Calculated properties

According to r2SCAN+rVV10, MnNa₃Pu₂Te₆ [C2/m] has a mean atomic volume of 30.6 A^3/atom.

According to r2SCAN meta-GGA, Al₄Au₃La₂Sc [P4̄m2] has a mean atomic volume of 21.7 A^3/atom.

At the r2SCAN meta-GGA level, AgGa₁₂Mg₃ [P4/mmm] shows a mean atomic volume of 17.8 A^3/atom.

According to r2SCAN+U, CuMgMn₃O₈ [C2/m] has a mean atomic volume of 11.0 A^3/atom.